According to DFT-r2SCAN, Ca substituting for Mg in MgNbOsGa (F-43m) (1 in 8) has an a-axis length of 6.298 angstrom, an average of the 8 shortest interatomic distances from the doping site of 2.772 angstrom and a relative change in mean atomic volume of 1.230 %.
According to DFT-HSE06, the (1 1 0) face of tetragonal Pb$_3$SnSe$_3$Te (P4mm, no. 99) (9.4-Å-thick slab) has a theoretical E$_g$ of 0.6 eV.
At the DFT-PBEsol level, the (110) surface of In2GaTe3 (I4/mmm) (12.1 Å film) shows a surface energy of 0.2 J m⁻².
According to DFT-PBEsol, orthorhombic RbKCdSn (Amm2, no. 38) has a polycrystalline shear modulus in the Voigt-Reuss-Hill approximation of 7.70 GPa, a VRH Young's modulus of 19.62 GPa, a Poisson's ratio (Hill) of 0.273, a longitudinal sound velocity v$_l$ (polycrystalline) of 2.535 km s⁻¹, an isotropic aggregate V$_S$ of 1.415 km s⁻¹ and a Θ$_D$ (elastic) of 139.1 K.